Within r2SCAN, K$_3$Sc$_{10}$S$_{15}$ (potassium scandium sulfide) (C2/m) is found to have an energy of formation of -2.12 eV per atom.